DFT results

H2* dissociation to 2 H* on CO/Ir(111) at a coverage of 7.8 CO/nm², 1.03 nm² surface supercell by rev-vdW-DF2 (remark: not checked against measurements) → energy of reaction with all species adsorbed separately -0.71 eV
reaction Rh(acac)(cod)* → Rh(acac)* + cod* on Rh(100), acac: acetylacetonate, cod: 1,5-cyclooctadiene by r2SCAN+rVV10//rev-vdW-DF2 (remark: this method puts whole depositions too far uphill) → energy of reaction with all species adsorbed separately -0.04 eV